scalar-relativistic Hartree-Fock run on Si + Cl system (two neutral atoms in free space), lowest electronic state found, head-on collision, by centre-of-mass energy (remark: not checked against measurements) finished: minimum approach distance at an energy of 1000 eV = 0.423 Å, minimum approach distance at an energy of 3000 eV = 0.2567 Å
B2GP-PLYP-D3(BJ)//ωB97X-D3(BJ) run on gaseous MoO2Cl(OtBu), name: (tert-butoxo)chlorodioxomolybdenum (remark: not checked against measurements; spin-contaminated) finished: ionization energy without geometry relaxation = 11.24 eV
r²SCAN run on hydrogen interstitial (H_i) in amorphous In-Zn oxide with In:Zn = 1:2, charge +1, as a hydroxyl whose O is bonded to In at 2.17 Å, In at 2.33 Å, In at 2.34 Å, with the next O 2.24 Å from H (remark: a learned potential made the glass; this method's wavenumbers just missed their lab check) finished: ν_O-H (harmonic) = 3658 1/cm, oxygen–hydrogen bond length = 0.970 Å, Bader charge on H = 0.57 e
transition-state theory on rev-vdW-DF2//r2SCAN+rVV10 run on hydrogen-covered 4H-SiC(000-1), reaction AlCH3(g) + H* → AlH(CH3)* (insertion in a surface bond) at a surface C atom, 0.98 nm² cell (remark: not checked against measurements) finished: log rate (base 10, s⁻¹ per free site) with the gas at 1 Torr as the initial state, at 1100 °C = -2.1, log rate (base 10, s⁻¹ per free site) with the gas at 1 Torr as the initial state, at 1350 °C = -1.1, log rate (base 10, s⁻¹ per free site) with the gas at 1 Torr as the initial state, at 1600 °C = -0.4
r2SCAN+rVV10 run on clean RuAl(110), Ta atom (in Cl4Ta; bonded to 4 Cl, and to 2 Ru and 2 Al of the surface) of reacted TaCl5 (split into Cl4Ta (on Al and Ru) and Cl (on Al and Ru)), coverage 1.00 per nm² (remark: other products may be lower) finished: z − z(top heavy atom of the adsorbate-free surface) = 2.3 Å
r²SCAN run on boron carbide (space group Cm, no. 8), interstitial Cr atom (remark: a lower state may be missing) finished: number of unpaired electrons in the +3 charge state = 3, number of unpaired electrons in the +2 charge state = 4, number of unpaired electrons in the 0 charge state = 0.0, number of unpaired electrons in the -2 charge state = 0.0, local magnetic moment on the Cr atom in charge state +3, within its PAW sphere = 2.23 Bohr magnetons, local magnetic moment on the Cr atom in charge state +2, within its PAW sphere = 2.63 Bohr magnetons
r2SCAN+rVV10 run on single Co atom on unsupported monolayer hexagonal BN with a one-ring, six-atom pore, where it lands (remark: this method missed its lab check) finished: absolute out-of-plane displacement from the sheet mid-plane = 0.00 Å
optB86b-vdW run on 5-layer stack of WSe2 in AbA BcB CaC AcA BaB stacking, sites lettered from the bottom, anions in capitals (remark: not checked against measurements) finished: electrostatic potential offset of layer 2 relative to layer 1 (averaged over each layer's atoms, layers labelled from the bottom) = -41.1 mV, electrostatic potential offset of layer 3 relative to layer 2 (averaged over each layer's atoms, layers labelled from the bottom) = -50.0 mV, electrostatic potential offset of layer 4 relative to layer 3 (averaged over each layer's atoms, layers labelled from the bottom) = -0.1 mV, electrostatic potential offset of layer 5 relative to layer 4 (averaged over each layer's atoms, layers labelled from the bottom) = 40.3 mV
HSE06 on r2SCAN geometries run on amorphous In-Ga-Zn-O (In:Ga:Zn = 3:1:2), Zn atom (bonded to 4 O at 1.91 to 2.15 Å), defect-free, quenched sample 2 (remark: such values missed their lab check; a learned potential made the glass) finished: ⁶⁷Zn quadrupole coupling constant (C_Q) = 28.1 MHz
optB88-vdW//r2SCAN+rVV10 run on TiN(111), with a full layer of O in the places of the next N, and H on one O in three, reaction O-H* + HfCl4 → O-HfCl3* + HCl at a full inhibitor layer of trimethoxy(propyl)silane (bound by Si(nPr)(OMe)3 + H* → SiC5H13O2* + CH4O; 1.8 per nm²), less one molecule per cell,, 1.62 nm² cell (remark: not checked against measurements) finished: TS energy relative to separated reactants = -1.02 eV, energy barrier with respect to the adsorbed state = 0.58 eV, ΔETS = ETS(with inhibitor) − ETS(without inhibitor), best site on each surface = 0.05 eV, ΔE_rxn (separated reactants → adsorbed products) = -1.81 eV, energy of the separated products relative to the separated reactants = -1.42 eV
B2GP-PLYP-D3(BJ)//ωB97X-D3(BJ) run on gas-phase dissociation Nb(NEt2)2 → Nb(NEt2) + NEt2 (remark: not checked against measurements) finished: BDE at 0 K = 3.84 eV
scalar-relativistic PBE0 run on Cl + Sr system (two neutral atoms in free space), lowest electronic state found, relative to the separate atoms (remark: not checked against measurements) finished: interatomic potential at 1.8 Å = 2.893 eV, interatomic potential at 2 Å = -1.427 eV, interatomic potential at 2.2 Å = -3.447 eV
HSE06 run on alpha-quartz silica (space group P3221, no. 154), substitutional As on the Si site adjacent to substitutional P on the Si site, charge -1, spin 1/2, about C1 symmetry, nucleus: O with 2 Si at 1.61 to 1.64 Å, 3.19 Å from the atom with the most spin (remark: this charge is never the stable one) finished: integrated p spin density inside the atomic PAW sphere = 0.014 electrons
DD-RSH-CAM run on ordered Ge0.25Si0.75 (space group P-4m2, no. 115), substitutional Rh on the Ge site, an ordered alloy (remark: less sure for a partly filled d or f shell; this method missed its lab check) finished: (1+/0) defect level above the top of the valence band = 0.42 eV, (1+/0) defect level below the bottom of the conduction band = 0.47 eV, (0/1-) defect level above the top of the valence band = 0.70 eV, (0/1-) defect level below the bottom of the conduction band = 0.20 eV
r2SCAN+rVV10 run on SOCl2 adsorbed on bare Si(100), with buckled dimers (p(2×2)), coverage 0.85 per nm², intact (remark: this method missed its lab check; at best metastable, as a reacted form is lower in r2SCAN+rVV10; a bond of the surface opens) finished: adsorbate binding energy Eb (more negative = stronger binding) = -2.63 eV
CCSD(T)//ωB97X-D3(BJ) run on the gas-phase dissociative electron attachment e⁻ + AlCpH → AlH⁻ + Cp (remark: not checked against measurements) finished: 0 K thermochemical threshold energy = 1.88 eV
RPBE on r2SCAN+rVV10 geometries run on one Cs atom on a free-standing graphene membrane with a H-terminated nanopore made by removing one six-membered ring, with 6 rim atoms bearing one H each (remark: the same calculation in r2SCAN+rVV10 missed its lab check) finished: maximum binding energy over all sites, relative to the free atom (positive = bound) = 1.07 eV, energy at the top of the pass-through barrier, relative to the atom far from the sheet = 2.14 eV, energy relative to an adatom on the pristine sheet at its deepest site = 0.03 eV, energy of the penetration transition state referenced to the adatom on the pristine sheet = 3.24 eV
r2SCAN-D4//ωB97X-D3(BJ) run on gas-phase dissociative ionization e⁻ + IrCp(NMe3) → Ir(NMe3) + Cp⁺ + 2 e⁻ (remark: not checked against measurements) finished: 0 K thermochemical threshold energy = 11.68 eV
rev-vdW-DF2 run on reaction ScCl3* + H* → ScCl2* + HCl* on Al/Sc-terminated Al3Sc(111) precovered with 10.3 H per nm², 1.16 nm² cell (remark: the barrier may be far too high, as the path may not begin at the reactant's lowest pose; the layer rearranges into a higher form than its reference, and a lower one may exist; the saddle is mainly another motion than the bond's breaking) finished: stretched Sc-Cl bond length in the TS geometry (bond breaking) = 4.11 Å, Cl-H bond length in the transition state (forming bond) = 1.31 Å, magnitude of the TS imaginary frequency with the slab atoms held fixed = 182 1/cm, Bader charge on the adsorbate in the transition state (net) = 0.09 e, E_ZPE(TS) − E_ZPE(IS) = 0.00 eV
rev-vdW-DF2 run on In on Ga's site in free-standing monolayer GaS (remark: a lower bound, as the guest's own compounds aren't counted; not checked against measurements) finished: E_f(q = 0), Ga-rich, μ_In = μ(solid In) = 0.40 eV, E_f(q = 0), S-rich, μ_In = μ(solid In) = -0.88 eV
r²SCAN run on Al-atom interstitial in amorphous SiCN:H film material with hydrogen concentration of 39 at.%, charge +1, mean over cells' lowest sites (remark: this method missed its lab check; the glass is a bond-switching model) finished: separation of the aluminum atom from its closest neighbor = 1.63 Å
HSE06 (relaxed in HSE06) run on one extra H2O molecule (intact or dissociated into two OH groups) in amorphous In-Ga-Zn-O (In:Ga:Zn = 1:1:2), at a site beside a void where it rests at charge 0 as two hydroxyls, with O bonded to Ga at 1.85 Å, Zn at 2.07 Å, and O bonded to Zn at 2.03 Å, In at 2.19 Å, Zn at 2.44 Å (remark: a learned potential made the glass; not checked against measurements, and a related check on crystals missed; one site in one model) finished: energy of the hydroxyl pair with respect to the undissociated molecule = -0.47 eV
HSE06 on r2SCAN+rVV10 geometries run on polar orthorhombic HfO2 whose cation sites are 12.5% Gd and 6.25% Ce, with 3.12% of the O sites vacant to compensate, stress-free, one quasi-random Hf26Gd4Ce2O62 cell, uniform polarization reversal through the tetragonal structure (remark: not checked against measurements; the polar phase is strongly distorted; the tetragonal structure is distorted; the reversed state isn't stable) finished: energy barrier to attain the tetragonal phase = 13.8 meV per formula unit
RPBE//rev-vdW-DF2 run on SiClF3* -> SiF3* + Cl* on RhSi(011) with the MnP structure, Si-terminated, in the b < a < c setting (remark: the reactant is unbound in this method, so this means little) finished: forward barrier Ea,fwd, referenced to the adsorbed reactant = 1.00 eV
HSE06 at r2SCAN's lattice run on carbon (space group Fd-3m, no. 227), substitutional Be adjacent to substitutional O, charge -2, Cs symmetry, atom: the defect's Be, with 1 O and 3 C as neighbours finished: Einstein frequency along the stiffest axis (all other atoms fixed) = 1009 1/cm
r2SCAN+rVV10 run on CoCl2(10-14) with one added CoCl2 unit, reaction Co* + 2 Cl* + 2 CH4(g) → Co(CH3)2(g) + 2 HCl(g) at the added Co atom (originally bonded to 4 Cl), 1.49 nm² cell (remark: this method missed its lab check on which materials etch) finished: overall reaction energy, normalised to the number of atoms removed = 5.42 eV
optB88-vdW//rev-vdW-DF2 run on reaction of adsorbed HI with adsorbed Cl to give adsorbed HCl and adsorbed I on Mo(110) pre-covered with 8.9 Cl atoms per nm², 1.12 nm² cell (remark: the same calculation in rev-vdW-DF2 missed its lab check on clean surfaces' barriers) finished: E_act vs. separately adsorbed reactants = 0.75 eV
optB88-vdW//r2SCAN+rVV10 run on Si0.5Ge0.5(100)-(2×1), with one H on each dimer atom, reaction Ge-H* + BuSH → Ge-SBu* + H2 (BuSH = butanethiol), 1.22 nm² cell (remark: r2SCAN+rVV10 missed its lab check on barriers; one random arrangement of the alloy) finished: energy barrier with respect to the adsorbed state = 1.48 eV, TS energy relative to separated reactants = 0.97 eV
r²SCAN run on low-density a-InGaZnO4 (ρ = 5.24 g/cm³), O atom (bonded to 2 In and 1 Ga; to 2 In, 1 Ga and 1 Zn without the defect; 3.10 Å from the defect) at an O vacancy (charge +2; the missing O was bonded to 2 Ga and 1 Zn; nearest metals Zn at 1.7 Å, Ga at 2.6 Å, Ga at 2.8 Å, Ga at 3.6 Å and Ga at 3.7 Å) (remark: such values missed their lab check; a learned potential made the glass; includes a lasting rearrangement of the glass) finished: ¹⁷O quadrupole coupling constant (C_Q) = 5.21 MHz, quadrupole asymmetry parameter η = 0.47
PBE0-D3(BJ)//ωB97X-D3(BJ) run on the gas-phase oxidative addition Ir(EtCp) + NH3 → IrH(EtCp)(NH2) (remark: the same calculation in ωB97M-V missed its lab check on activation energies; strong spin-orbit coupling is left out) finished: TS enthalpy relative to isolated reactants (triplet surface, T = 298 K) = -79.0 kJ mol⁻¹
r2SCAN+rVV10 run on layered hexagonal (held flat) AlN with Lu on 8.33% of the cation sites, clamped to the wurtzite phase's (0001) plane at 0% biaxial strain, one quasi-random Al44Lu4N48 cell finished: average Bader charge of Al = 2.52 e, average Bader charge of Lu = 1.89 e, average Bader charge of N = -2.47 e
r2SCAN+rVV10 run on initially bare Al(110), after adsorbing 4.4 Cl per nm², 0.90 nm² cell finished: total number of ruptured back bonds in the cell = 0.0